bismuth magnesium oxide (BiMgO3) (No. 14)
functional: DFT (r2SCAN)
energy of formation: -1.74 eV/atom

ordered CuGaSe1.5S0.5 (No. 5)
functional: DD-RSH-CAM with spin-orbit coupling
calculated excess of the least direct gap over the band gap by DD-RSH-CAM: 0.00 eV

LaIr2Zn4 intermetallic (No. 136)
functional: DFT (r2SCAN)
volume: 17.2 Å³/atom

TaI2Cl2 (No. 71)
functional: HSE06+D3
calculated band gap: 1.97 eV

stannite Ag2ZnGeS4
functional: r2SCAN+rVV10, averaged at 300 K
mean hole mass: 0.96 mₑ

ordered Cd0.5Zn0.5SiP2 (No. 82)
functional: DFT (r2SCAN)
energy of formation: -0.33 eV/atom

calcium bismuth oxide (CaBi2O6) (No. 162)
functional: PBEsol, with HSE06's band energies
acoustic phonons' share of the electrons' resistance, to the nearest 5%: 0.00 %
momentum relaxation time of electrons: 27 fs
electron mobility from full matrix elements, along the best axis: 140 cm²/(V s)
size of the Seebeck coefficient with 10¹⁸ electrons per cm³, by that model: 320 μV/K
electrons' density-of-states mass on HSE06's bands: 0.38 mₑ
electron mobility in the basal plane, where the crystal is tetragonal, trigonal or hexagonal: 140 cm²/(V s)

Ho3GaO6 (Cmc21)
functional: r2SCANh
energy of formation: -3.52 eV/atom

SrTiTeO6 (No. 149), temperature: 300
functional: Boltzmann equation in PET-MAD, on a structure that the potential relaxed and DFT didn't
mean lattice thermal conductivity at 300 K by the Boltzmann equation in a learned potential: 6.07 W/(m K)
lattice thermal conductivity in its best direction at 300 K by the Boltzmann equation in a learned potential: 7.15 W/(m K)
lattice thermal conductivity in its worst direction at 300 K by the Boltzmann equation in a learned potential: 3.92 W/(m K)
ratio of the best direction's lattice thermal conductivity to the worst's at 300 K by the Boltzmann equation in a learned potential: 1.83
mean lattice thermal conductivity with one isotope of each element at 300 K by the Boltzmann equation in a learned potential: 6.13 W/(m K)
mean width of the phonons, as a share of their frequency, at 300 K by the Boltzmann equation in a learned potential: 1.60 %

Zn2Sn2As3N (No. 5), (201) surface
functional: DFT (r2SCAN)
surface energy: 0.71 J/m2

rhenium aluminum germanide (ReAlGe) (No. 129)
functional: r2SCAN+rVV10
volume: 14.2 Å³/atom

copper magnesium indium selenide (CuMg2InSe4) (No. 121), temperature: 300
functional: r2SCAN+rVV10
lattice thermal conductivity along c at 300 K by the Boltzmann equation in r2SCAN: 5.74 W/(m K)

YGaTe2 (P21/m)
functional: r2SCAN+rVV10
net moment: 0.00 μB/atom

indium tin selenide (In2SnSe4) (No. 62)
functional: hybrid DFT (HSE06)
calculated least direct gap: 1.32 eV
calculated band gap with spin-orbit coupling: 1.04 eV

beta-AuCd
functional: DFT (r2SCAN)
density: 13.64 g/cm³
energy above competing phases: 5 meV/atom
cohesive energy: 2.46 eV/atom
states at Fermi level: 0.24 per eV per atom
experiment: AuCd (trigonal, P31m): density = 14.02 g/cm³ (298 K, X-ray density, X-ray diffraction)

potassium copper phosphide (K2CuP) (No. 63)
functional: DFT (r2SCAN)
volume: 26.0 Å³/atom

LiMoS2 (P-1)
functional: DFT (r2SCAN)
energy of formation: -1.14 eV/atom

titanium gallium silicide (Ti2GaSi3) (No. 38), (113) surface
functional: DFT (r2SCAN)
surface energy: 1.70 J/m2

scandium zinc nitride (Sc2ZnN) (No. 63), (150) surface
functional: DFT (r2SCAN)
surface energy: 1.29 J/m2

rubidium niobium selenide (RbNb6Se8) (No. 147)
functional: r2SCAN+rVV10
calculated band gap: 0.00 eV

GePo2O6 (P21/c)
functional: DFT (r2SCAN)
net moment: 0.00 μB/atom

barium magnesium scandium fluoride (BaMgScF7) (No. 14)
functional: r2SCAN+U
energy of formation: -4.14 eV/atom

In2(CN2)3 (No. 167)
functional: Boltzmann equation in r2SCAN
share of the lattice thermal conductivity that is tunnelling between modes at 300 K by the Boltzmann equation in r2SCAN: 9.45 %
ratio of the lattice thermal conductivity in r2SCAN at 300 K in the best direction to that in the worst: 1.93
lattice thermal conductivity in r2SCAN at 300 K in the worst direction: 3.41 W/(m K)
mean width of the phonons, as a share of their frequency, in r2SCAN at 300 K: 2.5 %
mean lattice thermal conductivity at 300 K by the Boltzmann equation in r2SCAN: 4.47 W/(m K)

Y6CN2 (No. 12)
functional: r2SCAN with the coupling to phonons
Sommerfeld coefficient γ in r2SCAN: 14.50 mJ/(mol K²)